am-InGaZnO4 with a surface OH concentration of 6.9 per nm², C atom (in C6H17HfN2O; bonded to 3 H and N; C-N 1.45 Å) of the adsorbed product of the step O-Hf(NEtMe)3* + H2O → O-Hf(NEtMe)2(OH)* + HNEtMe (earlier: Hf(NEtMe)4 binds at O-H and loses NEtMe as HNEtMe), adsorption density 0.86 nm⁻²
functional: r2SCAN on r2SCAN+rVV10 geometries
remark: one small patch, and a learned potential made the glass; the surface is metastable, as it has a lower form; the product may have lower forms
C Bader charge (ground state): 0.35 e
q_Bader(C) with the core hole (hole charge included): -0.76 e
number of electrons gained by the adsorbate on core-hole formation from Bader analysis, which overestimates the charge transfer: 0.16

Si0.75Ge0.25 (001) 2x1, clean, fully strained to Si, in-plane strain −1.0%, reaction Te (adatom) + Si (top layer) → Te (top layer) + Si (adatom) (an adatom's exchange into the top layer), A = 2.36 nm² per surface cell
functional: rev-vdW-DF2//r2SCAN+rVV10
remark: not checked against measurements; a bare dimer is flat rather than buckled in some state; one random arrangement of the alloy
highest minimum-to-saddle barrier: 1.76 eV
back-reaction barrier (largest minimum-to-saddle climb): 1.01 eV

α-quartz SiO2 (space group P3221), interstitial B, net spin 1 μB at charge 0 and 0 μB at charge -1, in a metastable form at charge -1
functional: HSE06 hybrid DFT
remark: one charge is never the lowest (negative U); a lower electronic state was found; such values missed their lab check
ΔE_rel at q = 0, initial geometry q = -1: 2.43 eV
ΔE_rel at q = -1, initial geometry q = 0: 2.28 eV

gas-phase abstraction Ru(cod)(CO)3 + CH3 → Ru(cyclo[CH2CH2CHCHCH2CHCHCH])(CO)3 + CH4, cod: 1,5-cyclooctadiene
functional: PW6B95-D3(BJ)//ωB97X-D3(BJ)
remark: the same calculation in ωB97M-V missed its lab check on transition metals' reaction enthalpies
molar reaction enthalpy Δ_rH at T = 298 K: -96.5 kJ/mol

amorphous InGaZn4O7 capped with amorphous Al2O3, model's 2 O atoms bonded to two Al and one In in the amorphous Al2O3 in a stack
functional: PBEsol on HSE06 geometries
remark: atoms' shifts narrowly missed their lab check; one small model of the interface
average initial-state O 1s core-level shift relative to the mean binding energy inside the amorphous Al2O3: 0.37 eV
minimum initial-state ΔBE(O 1s) vs. mean line in the a-Al2O3 interior: 0.10 eV
maximum O 1s binding-energy shift in the initial-state approximation, referenced to the mean in the amorphous Al2O3 interior: 0.64 eV

Os (space group #194), freestanding 1.08 nm (0001) film, 5 atomic layers thick, top surface covered by an ordered hydrogen overlayer at 7.7 atoms nm⁻²
functional: r2SCAN meta-GGA
relaxed interlayer distance between layers 1 and 2 from the top: 2.099 Å
relaxed interlayer distance between layers 2 and 3 from the top: 2.169 Å
relaxed interlayer distance between layers 3 and 4 from the top: 2.185 Å

Mo(C6H6)2(NH3)* → Mo(C6H6)(NH3)* + C6H6* on the Mo/N-terminated β-Mo2N(001) surface
functional: RPBE//rev-vdW-DF2
remark: an adsorbate's ring lies on the surface, and has nearly left its metal
transition-state energy relative to the adsorbed reactant: 0.57 eV

the aqueous cleavage of the Si-O bond of Si(OH)2F-OSi(OH)3 (a cluster model of SiO2) by H3PO4, 3 further explicit waters, etchant at 1 mol/L, associative path
functional: LC-ωPBE-D3(BJ)/SMD//B3LYP-D4
remark: this method missed its lab check
relative Gibbs energy of the post-reaction complex (25 °C, separated reactants as zero): 33.0 kJ/mol

Mo2C (space group #60), vacancy-assisted platinum migration, substituting for Mo, with an Mo vacancy partner, cell setting a < c < b, rich conditions bounded by the elemental phases or by spontaneous vacancy formation, other compounds neglected
functional: RPBE on r2SCAN geometries
remark: the same calculation in r2SCAN missed its lab check; diffusion in real samples may be far faster
activation energy for diffusion including vacancy formation in the molybdenum-rich limit: 4.72 eV
activation energy for diffusion including vacancy formation in the carbon-rich limit: 4.44 eV

intermediate in the aqueous cleavage of the Si-H bond of Si(GeH3)3-H (a cluster model of SiGe) by NH2O⁻, 3 further explicit waters, etchant at 1 mol/L, associative path; at this point: adduct
functional: B3LYP-D4/C-PCM
distance between the central Si and the leaving H: 1.499 Å
new Si–O bond length: 1.881 Å
angle between the newly bound group and the leaving group at the reaction center: 89 degrees

ZrSi2 (space group Cmcm), free-standing 3.22 nm thick (010) film, 21 atomic layers, both faces Si-terminated and cut 2.14 Å above the next Zr layer, 300 K, current along [001], by projection on atomic spheres
functional: r2SCAN meta-GGA
percentage of ballistic conductance due to states more than 75% localized within 5 Å of the surface: 39 %

ZnO (space group P63mc), wurtzite structure, in tension along [2-1-13], other stresses relaxed
functional: r2SCAN meta-GGA
lowest normal-mode frequency of a small supercell at tensile strain ε = 17.5% (centre-of-mass translations omitted, negative for an unstable mode): 1.62 THz

HfZrO4 (space group Pc), Mg on Hf's site next to a vacancy of O, polar orthorhombic phase, Hf and Zr in alternate (001) planes, charge +1, spin 1/2, on the O site with 2 Hf and 1 Zr at a mean 2.11 Å, about C1 symmetry, nucleus: Zr with 7 O at 2.10 to 2.22 Å, 2.15 Å from the atom with the most spin
functional: HSE06 hybrid DFT
remark: this charge is never the stable one; the isotropic part is numerically unsure by about 3 MHz; the isotropic part lacks core polarization
A(⁹¹Zr) principal value (smallest in magnitude): 12.2 MHz
⁹¹Zr principal hyperfine coupling constant of intermediate magnitude: 12.4 MHz
⁹¹Zr principal hyperfine coupling constant of largest magnitude: 14.0 MHz

amorphous indium-gallium oxide (3:1 In:Ga), In atom (bonded to 6 O; 3.29 Å from the defect) at interstitial H (charge -1; as H on metal; nearest metals In at 1.8 Å, In at 2.0 Å, Ga at 2.9 Å, In at 3.1 Å and In at 3.3 Å)
functional: r2SCAN meta-GGA
remark: not checked against measurements; a learned potential made the glass; usually not the lowest form at this charge; without the cell's charged background, about 0.2 eV higher per unit of positive charge; with the core hole its sign may differ
initial-state contribution to the In 1s binding energy shift from the average over In atoms in the defect-free film: 0.07 eV
initial-state ΔBE(In 1s) vs. the same atom without the defect: -0.06 eV

Ta2N (space group #162), iron-on-nitrogen substitution (Fe(N)), most favorable crystallographically distinct site, rich conditions limited only by the pure elements or spontaneous vacancies, no other intermetallics or compounds included
functional: PBEsol on r2SCAN geometries
remark: not checked against measurements
solution energy of Fe under Ta-rich conditions, relative to bulk Fe: 3.09 eV
solution energy of Fe under N-rich conditions, relative to bulk Fe: 6.26 eV

2H-AlN, carbon–silicon defect pair (C(N)–Si(Al)), charge +1, spin 1/2, about Cs symmetry, nucleus: Al with 3 N at 1.87 to 1.91 Å and 1 C at 1.99 Å, 1.99 Å from the atom with the most spin, mean of 2 alike
functional: r2SCAN on HSE06 geometries
²⁷Al nuclear quadrupole coupling constant (NQCC): 3.82 MHz
local spin population from Voronoi analysis: 0.010 electrons

RuSi (space group #221), tungsten-on-ruthenium substitution (W(Ru))
functional: optB86b-vdW on r2SCAN geometries
remark: not checked against measurements; may not be converged with the cell's size
W impurity formation energy, referenced to bulk W and bulk Ru: 1.35 eV

amorphous gallium-zinc oxide (1:1 Ga:Zn), Ga atom (bonded to 4 O; to 5 O without the defect; 2.96 Å from the defect) at an O vacancy holding two H (charge +2; as one H on metal and a hydroxyl; the missing O was bonded to 2 Ga and 1 Zn; nearest metals Ga at 1.5 Å, Zn at 2.4 Å, Ga at 2.5 Å, Zn at 3.1 Å and Zn at 3.3 Å)
functional: r2SCAN meta-GGA
remark: not checked against measurements; a learned potential made the glass; without the cell's charged background, about 0.2 eV higher per unit of positive charge; with the core hole its sign may differ
initial-state contribution to the Ga 1s binding energy shift from the average over Ga atoms in the defect-free film: 0.16 eV
initial-state ΔBE(Ga 1s) vs. the same atom without the defect: 0.38 eV

In-Ga-Zn oxide (amorphous, 1:1:4 metal atomic ratio), O atom (bonded to 1 In, 1 Ga and 2 Zn; 3.21 Å from the defect) at interstitial H (charge -1; as H on metal; nearest metals Zn at 1.6 Å, Zn at 1.7 Å, In at 2.9 Å, In at 2.9 Å and Zn at 3.0 Å)
functional: r2SCAN meta-GGA
remark: not checked against measurements; a learned potential made the glass; usually not the lowest form at this charge; without the cell's charged background, about 0.2 eV higher per unit of positive charge; with the core hole its sign may differ
initial-state contribution to the O 1s binding energy shift from the average over O atoms in the defect-free film: 0.03 eV
initial-state ΔBE(O 1s) vs. the same atom without the defect: 0.12 eV

MgZn3Se4 (space group #215), iridium-on-zinc substitution (Ir(Zn)), atomically ordered alloy
functional: HSE06 hybrid DFT
lowest stable charge state: -1 e

amorphous In-Zn oxide (In:Zn = 5:1), H atom (of a hydroxyl; nearest O at 1.007 and 1.57 Å; its O has In at 2.26 Å (which has 6 O), In at 2.30 Å (5 O), In at 2.33 Å (6 O)) at interstitial H (charge +1; as a hydroxyl; nearest metals In at 2.6 Å, In at 2.7 Å, In at 2.8 Å, In at 2.9 Å and In at 3.0 Å)
functional: HSE06 on r2SCAN geometries
remark: such values missed their lab check, which had only other elements; a learned potential made the glass
C_Q (e²qQ/h) of ²H: 0.177 MHz
η_Q: 0.03

gas-phase ligand exchange Cu(iPr-amd) + SiCl4 → CuCl + SiCl3N(C(CH3)(NCH(CH3)2))(CH(CH3)2), iPr-amd: N,N'-diisopropylacetamidinate
functional: ωB97X-D3(BJ)
entropy of reaction at 298 K and 1 bar: -19.2 J/(mol K)
zero-point vibrational energy contribution to the heat of reaction: 6.5 kJ/mol

amorphous In-Ga-Zn oxide (In:Ga:Zn = 2:1:3), O atom (neighbours Zn at 1.94 Å (which has 5 O), Zn at 2.01 Å (4 O), In at 2.21 Å (6 O), In at 2.21 Å (5 O); 3.73 Å from the defect) at an O vacancy (charge 0; the missing O was bonded to 1 Ga and 3 Zn; nearest metals Ga at 1.6 Å, Zn at 1.7 Å, Zn at 1.9 Å, Zn at 2.4 Å and Zn at 3.4 Å)
functional: LAK with a full core hole on r2SCAN geometries
remark: such values missed their lab check; a learned potential made the glass
E_onset(with defect) − E_onset(without defect) for the same atom's O K-edge absorption: -0.48 eV
O K-edge absorption centroid shift relative to the same atom without the defect: 0.09 eV

amorphous In-Ga-Zn oxide (In:Ga:Zn = 1:3:6), O atom (bonded to 1 In, 1 Ga and 2 Zn; 3.31 Å from the defect) at an O vacancy holding one H (charge -1; as H on metal; the missing O was bonded to 1 In, 1 Ga and 2 Zn; nearest metals Zn at 1.5 Å, Ga at 1.7 Å, Zn at 2.0 Å, In at 2.6 Å and Ga at 3.5 Å)
functional: r2SCAN meta-GGA
remark: such values missed their lab check; a learned potential made the glass; metals trap two of the electrons, and in HSE06 such forms are almost never as stable as charge +1
¹⁷O quadrupolar coupling constant C_Q: -2.37 MHz
η_Q: 0.67